## In<sub>3</sub>Al<sub>5</sub>N<sub>8</sub> (P3m1), +3% uniaxial strain along [0001]
PET-OMAD-S (machine-learned potential) results
E<sub>strain</sub>: 9.550 meV/atom
stress along the uniaxial loading direction (positive for tension): 8.459 GPa